1. 2H-SnS2 in P-3m1, #164: PBE+D3(BJ) atomic volume 22.5 Å³ per atom
2. hexagonal Co6AgNi in P-6m2, #187: LAK computed energy gap 0.00 eV